DFT results

According to HSE06, the (001) As$_2$Fe$_4$Sc surface [P4$_2$/mnm, #136] (9.3 Å film) has an average DOS within approximately ±0.2 eV of the Fermi level of 0.236 states/eV per atom, a spin polarization near E$_F$ of -80.07 % and a max. atomic spin moment m$_s$ of 3.044 μ_B.

According to BLYP+SOC, the (001) Fe$_2$Ni$_3$Pt$_2$ surface [I4/mmm, #139] (12.4 Å film) has an average DOS within approximately ±0.2 eV of the Fermi level of 1.258 states/eV per atom, a max. atomic spin moment m$_s$ of 2.865 μ_B and a largest magnitude of the atomic orbital moment μ$_L$ of 0.074 μ_B.

According to HSE06, the (001) AuNiSn$_4$ surface [P2$_1$/c, #14] (9.9 Å film) has an average DOS within approximately ±0.2 eV of the Fermi level of 0.412 states/eV per atom.

At the r²SCAN level, the (110) GaRu$_2$W surface [P4/mmm, #123] (8.4 Å film) shows an average DOS within approximately ±0.2 eV of the Fermi level of 0.689 states/eV per atom.

At the MVS level, ZrIrP [P-62m] shows an average DOS within approximately ±0.2 eV of the Fermi level of 0.728 states/eV per atom.

At the r²SCAN level, the (010) CrMo$_4$W$_4$ surface [Fmmm, #69] (4.7 Å film) shows an average DOS within approximately ±0.2 eV of the Fermi level of 0.845 states/eV per atom.

According to WC, BaAu2Ga2 [I4/mmm] has an average DOS within approximately ±0.2 eV of the Fermi level of 0.556 states/eV per atom.

According to BEEF-vdW, the (110) CuIr$_2$Sc$_3$ surface [P4/mmm, #123] (8.9 Å film) has an average DOS within approximately ±0.2 eV of the Fermi level of 0.681 states/eV per atom.

At the HSE06 level, the (010) surface of Hf3NbCN2 [Imm2] (4.5 Å film) shows an average DOS within approximately ±0.2 eV of the Fermi level of 0.323 states/eV per atom.

At the r²SCAN level, CN$_4$VZr$_4$ [I4mm, #107] shows an average DOS within approximately ±0.2 eV of the Fermi level of 0.410 states/eV per atom, a spin polarization near E$_F$ of 42.72 % and a max. atomic spin moment m$_s$ of 1.839 μ_B.

At the r2SCAN+D3(BJ) level, Al$_3$Rh [P6$_3$/mmc, #194] shows an average DOS within approximately ±0.2 eV of the Fermi level of 0.168 states/eV per atom.

At the PBEsol level, HfSi$_2$Ta$_2$Zr [I4mm, #107] shows an average DOS within approximately ±0.2 eV of the Fermi level of 0.484 states/eV per atom, a Hill-averaged shear modulus G$_H$ of 67.07 GPa, an aggregate Young's modulus Y (VRH) of 177.6 GPa, a second-order elastic constant C$_{11}$ of 213.2 GPa, a second-order elastic constant C$_{12}$ of 191.2 GPa and a second-order elastic constant C$_{13}$ of 89.14 GPa.